Computed values

| compound | space group | system | theory | result |
|---|---|---|---|---|
| HfZrN2 | R3m | - | PBEsol | in-plane ρλ product 12.63 10⁻¹⁶ Ω m²; (ρλ)_c 12.59 10⁻¹⁶ Ω m² |
| Li2Pd | P6/mmm | - | PBEsol | in-plane ρλ product 20.21 10⁻¹⁶ Ω m²; (ρλ)_c 7.167 10⁻¹⁶ Ω m² |
| hcp Hf | P63/mmc | - | PBEsol | in-plane ρλ product 15.22 10⁻¹⁶ Ω m²; (ρλ)_c 11.30 10⁻¹⁶ Ω m² |
| CuCo3 | R-3m | - | PBE | in-plane ρλ product 5.774 10⁻¹⁶ Ω m²; (ρλ)_c 8.836 10⁻¹⁶ Ω m² |
| PtCaO2 | R-3m | - | PBEsol | in-plane ρλ product 10.28 10⁻¹⁶ Ω m² |
| TaNbC2 | P-6m2 | - | PBEsol | in-plane ρλ product 11.10 10⁻¹⁶ Ω m²; (ρλ)_c 5.809 10⁻¹⁶ Ω m² |
| ZrTiC2 | P4/mmm | - | PBE | in-plane ρλ product 27.98 10⁻¹⁶ Ω m²; (ρλ)_c 25.61 10⁻¹⁶ Ω m² |
| NbRuCo2 | P4/mmm | - | PBE | in-plane ρλ product 7.144 10⁻¹⁶ Ω m²; (ρλ)_c 6.229 10⁻¹⁶ Ω m² |
| Pt2Si | I4/mmm | at 5 GPa | PBE | in-plane ρλ product 17.43 10⁻¹⁶ Ω m²; (ρλ)_c 6.290 10⁻¹⁶ Ω m² |
| NbS2 (niobium disulphide) | R-3m | - | optB88-vdW | in-plane ρλ product 9.220 10⁻¹⁶ Ω m²; (ρλ)_c 108.0 10⁻¹⁶ Ω m² |
| Mo2RuCu | P4mm | - | PBEsol | in-plane ρλ product 9.631 10⁻¹⁶ Ω m²; (ρλ)_c 10.20 10⁻¹⁶ Ω m² |
| alpha-yttrium | - | - | PBE | in-plane ρλ product 15.16 10⁻¹⁶ Ω m²; (ρλ)_c 6.369 10⁻¹⁶ Ω m² |
| α-titanium | P63/mmc | - | WC | in-plane ρλ product 12.40 10⁻¹⁶ Ω m²; (ρλ)_c 9.906 10⁻¹⁶ Ω m² |
| Al3N2P | P3m1 | - | PBEsol | in-plane ρλ product 27.36 10⁻¹⁶ Ω m²; ν (Hill average) 0.297; Vickers hardness (empirical model) 9.284 GPa; polycrystalline longitudinal elastic wave velocity vl 8.509 km/s; speed of sound (shear waves, polycrystal) 4.574 km/s; elastic Debye temperature θD 643.7 K |
| D022 NbPd3 | - | - | PBE | in-plane ρλ product 11.52 10⁻¹⁶ Ω m²; (ρλ)_c 19.41 10⁻¹⁶ Ω m² |
| Ca2N | R-3m | - | LDA | in-plane ρλ product 21.71 10⁻¹⁶ Ω m²; (ρλ)_c 218.4 10⁻¹⁶ Ω m² |
| Lu (lutetium) | P63/mmc | - | PBEsol | in-plane ρλ product 13.59 10⁻¹⁶ Ω m²; (ρλ)_c 5.877 10⁻¹⁶ Ω m² |
| AgPt | P-6m2 | - | BLYP | in-plane ρλ product 7.652 10⁻¹⁶ Ω m²; (ρλ)_c 14.63 10⁻¹⁶ Ω m² |
| niggliite (PtSn) | - | - | PBEsol | in-plane ρλ product 8.558 10⁻¹⁶ Ω m²; (ρλ)_c 16.08 10⁻¹⁶ Ω m² |
| Ti2CN | R-3m | - | PBE | in-plane ρλ product 8.369 10⁻¹⁶ Ω m²; (ρλ)_c 8.959 10⁻¹⁶ Ω m² |
| LiBi | P4/mmm | - | LAK | in-plane ρλ product 8.800 10⁻¹⁶ Ω m²; (ρλ)_c 16.16 10⁻¹⁶ Ω m² |
| NbZrC2 | R-3m | constrained to the HfZrC2 lattice | PBE | in-plane ρλ product 12.02 10⁻¹⁶ Ω m²; (ρλ)_c 10.30 10⁻¹⁶ Ω m² |
| MoWNi | P3m1 | - | PBEsol | in-plane ρλ product 6.001 10⁻¹⁶ Ω m²; (ρλ)_c 17.01 10⁻¹⁶ Ω m² |
| PtCuAl | P3m1 | - | PBE | in-plane ρλ product 8.665 10⁻¹⁶ Ω m²; (ρλ)_c 8.114 10⁻¹⁶ Ω m² |